DFT results

formula & space group & functional & remark & net magnetic moment μ [μB per atom] \\
\hline
orthorhombic YCuO$_{3}$ & Pnma, orthorhombic & DFT-r2SCAN & - & 0.00 \\
orthorhombic Gd$_{2}$NbO$_{5}$ & Pnma, orthorhombic & DFT-r2SCAN & the magnetic order is undecided & 0.00 \\
orthorhombic MnTiO$_{4}$ & Pmn2$_{1}$, orthorhombic & r²SCAN+U & - & 0.00 \\
trigonal InTaN & P$\bar{3}$m1, trigonal & DFT-r2SCAN & - & 0.00 \\
hexagonal AlSi$_{3}$N$_{5}$ & P6$_{3}$, hexagonal & DFT-r2SCAN & - & 0.00 \\
hexagonal WRu & P$\bar{6}$m2, hexagonal & DFT-r2SCAN & - & 0.00 \\
AgCrVO4 & P4/nmm & r²SCAN+U & - & 0.00 \\
tetragonal Sc$_{4}$Mg$_{3}$Ag$_{3}$ & P4mm, tetragonal & DFT-r2SCAN & - & 0.00 \\